intermetallic Ba₂Ag₄Au₃In [P4̄m2] by r²SCAN -> volume per atom 24.8 Å³/atom
intermetallic Au₈In₂Al [C2/m] by r²SCAN -> volume per atom 19.2 Å³/atom